Within r²SCAN, Ba3Cu2H8 (R-3m) is found to have a volumetric mass density of 4.83 g cm⁻³, a formation energy with respect to competing phases of 3 meV atom⁻¹ and an E_coh per atom of 2.98 eV per atom.

Li3Mg2SbTe2 (P3m1) was studied in r²SCAN, where its volumetric mass density equals 3.49 g cm⁻³, its formation energy with respect to competing phases equals 10 meV atom⁻¹ and its E_coh per atom equals 2.87 eV per atom.